First-principles data

| Crystal | Symmetry | System | Theory | Remark | Result |
|---|---|---|---|---|---|
| a free-standing (110) film of 8 cation layers cut from polar orthorhombic (Pca21) Hf0.5Zr0.5O2 | - | polar axis c, Hf and Zr in alternate planes, at -3% biaxial strain, bare | PBEsol on r2SCAN+rVV10 geometries | not checked against measurements | energy of the bulk counterpart under the same strain above the strain-free bulk P21/c phase 132.8 meV per cation |
| dicobalt hexacarbonyl tert-butylacetylene adsorbed on Si0.5Ge0.5(100)-(2×1), with one H on each dimer atom | - | molecular adsorption, coverage 0.41 nm⁻² | RPBE-D3//r2SCAN+rVV10 | not checked against measurements; one random arrangement of the alloy | E<sub>ads</sub> (negative for stable adsorption) -0.53 eV |
| NiCl<sub>2</sub>(10-14) surface | - | reaction Ni* + Cl* + HBr(g) → NiBr* + HCl(g) at a top Ni atom (originally bonded to 5 Cl), 1.44 nm^2 surface supercell | rev-vdW-DF2//r2SCAN+rVV10 | not checked against measurements | reaction energy of the ligand uptake step -0.17 eV |
| β-V<sub>2</sub>H | C2/m, No. 12 | r2SCAN-optimized geometry with lattice parameters b < a < c | PBEsol + Boltzmann transport with a constant mean free path | not checked against measurements; the lattice has imaginary phonons at 295 K in one or more functionals | three-axis-averaged transverse orbital Δρ/ρ(0) at Bℓ = 100 T nm (ℓ the mean free path) 0.66 %; three-axis-averaged transverse orbital Δρ/ρ(0) at Bℓ = 1000 T nm (ℓ the mean free path) 19 %; longitudinal orbital magnetoresistance Δρ/ρ at Bℓ = 100 T nm, averaged over three axes 0.35 %; longitudinal orbital magnetoresistance Δρ/ρ at Bℓ = 1000 T nm, averaged over three axes 11 % |
| amorphous Si<sub>3</sub>N<sub>4</sub>, surface groups: 4.3 NH<sub>2</sub>/nm² + 4.3 NH/nm² | - | reaction [CHO2]* + MoO2Cl2 → Cl* + [CHO2]MoO2Cl at a full inhibitor layer of HCOOH (bound by HCOOH + NH2* → CHO2* + NH3; 4.3 per nm²), 1.16 nm² supercell, gas pressure 10 Pa | transition-state theory on r2SCAN+rVV10 | not checked against measurements; from a constrained structure, not a true saddle; its edge-sharing tetrahedra may be unusually reactive; one patch of a glass that a learned potential made; the slab has a lower form; with estimated vibrations | log10 of the site-normalized net reaction rate in s⁻¹ at 250 °C, with competing channels neglected 0.5; log10 of the site-normalized net reaction rate in s⁻¹ at 400 °C, with competing channels neglected 1.3; log10 of the site-normalized net reaction rate in s⁻¹ at 550 °C, with competing channels neglected 1.6 |
| clean W(110) | - | reaction Hf(NEtMe)4 → Hf(NEtMe)3* + NEtMe* (Hf(NEtMe)4 = tetrakis(ethylmethylamido)hafnium) at a full inhibitor layer of 3-hexyne (bound by hexyne → C6H9* + ½ H2; 3.4 per nm²), 1.48 nm² supercell, gas pressure 10 Pa | transition-state theory on optB88-vdW//r2SCAN+rVV10 | not checked against measurements; from a constrained structure, not a true saddle; with estimated vibrations | log10 k<sub>fwd</sub> (k<sub>fwd</sub> in s⁻¹, adsorbed reactant) at 250 °C -45.7 |
| ZrB<sub>2</sub> | P6/mmm, No. 191 | ruthenium impurity atoms dissolved, rich conditions defined by equilibrium with the elemental solids or by vacancy formation energies falling to zero, other intermetallic or compound phases disregarded | r²SCAN | this method missed its lab check; may not be converged with the cell's size; this route is in doubt | equilibrium activation energy Q for diffusion via Zr vacancies in the Zr-rich limit, measured from its lowest-energy site 10.14 eV; equilibrium activation energy for diffusion by the Zr vacancy mechanism, relative to its most stable site (B-rich limit) 6.39 eV |
| reaction of adsorbed NH with adsorbed O to give adsorbed OH and adsorbed N on the (100) surface of CoSi terminated by both Co and Si | - | - | rev-vdW-DF2 | not checked against measurements | reaction energy for separately adsorbed reactants and products 0.49 eV |